Computed values

Crystal  Symmetry  System  Theory  Static permittivity, as AMSET was given it  Polar phonon's effective energy [meV]
Cu2CdP8  P1  -  phonons at Γ and the response to a field (r2SCAN+rVV10)  15.1  12
Bi3SbS6  R-3m  temperature: 900, bands: hse06, carriers: holes, doping: 19  phonons at Γ and the response to a field (r2SCAN+rVV10)  75.3  28
trigonal Mg$_{3}$Sb$_{2}$  -  -  phonons at Γ and the response to a field (r2SCAN+rVV10)  25.2  26
cubic Ca1 N2 Sn1  Fd3̄m, cubic  temperature: 600, bands: hse06, carriers: holes, doping: 19  phonons at Γ and the response to a field (r2SCAN)  21.1  73
ZnSb2  P41212  temperature: 600, bands: hse06, carriers: electrons, doping: 19  phonons at Γ and the response to a field (r2SCAN+rVV10)  13.5  20
AlGaTe$_{2}$  #160  temperature: 600, bands: hse06, carriers: holes, doping: 19  phonons at Γ and the response to a field (r2SCAN+rVV10)  9.3  30
ZnSnAsP  I212121  -  phonons at Γ and the response to a field (r2SCAN)  14.2  35
CdP$_{2}$  #33  -  phonons at Γ and the response to a field (r2SCAN)  10.6  24
AuCu$_{8}$Ag$_{3}$O$_{6}$  #2  -  phonons at Γ and the response to a field (r2SCAN+U)  8.7  21
InSc$_{3}$O$_{6}$  #146  temperature: 900, bands: hse06, carriers: electrons, doping: 19  phonons at Γ and the response to a field (r2SCAN)  17.0  82
CeBa$_{3}$Te$_{7}$  #44  temperature: 600, bands: hse06, carriers: holes, doping: 19  phonons at Γ and the response to a field (r2SCAN+rVV10)  17.2  15
SnTe  #62  temperature: 300, bands: hse06, carriers: holes, doping: 19  phonons at Γ and the response to a field (r2SCAN+rVV10)  38.1  17